First-principles data

We ran r2SCAN on ZnNa2Br2I2 (space group P1) (remark: doubtful) and found that its hole mass (harmonic mean over directions) is 1.585 m_e.
We ran HSE06 on Cd3Zn3SSe5 (space group P3m1) and found that its calculated band gap is 1.65 eV.